InGaZnO4 (P2/m), vacancy of In next to a vacancy of O, Ga and Zn ordered in rows, charge 0, spin 1/2, on the In site with 6 O at a mean 2.19 Å and the O site with 3 In and 1 Zn at a mean 2.12 Å, about Cs symmetry | r²SCAN on HSE06 geometries | total spin-up minus spin-down population of the Ga atoms: 0.00 electrons | total spin-up minus spin-down population of the In atoms: -0.01 electrons | total spin-up minus spin-down population of the O atoms: 0.99 electrons | total spin-up minus spin-down population of the Zn atoms: 0.03 electrons
wurtzite GaN, Ga_N defect, q = -1, S = 1/2, approximate Cs symmetry | DD-PBE0 on HSE06 geometries | total spin-up minus spin-down population of the Ga atoms: 0.67 electrons | total spin-up minus spin-down population of the N atoms: 0.33 electrons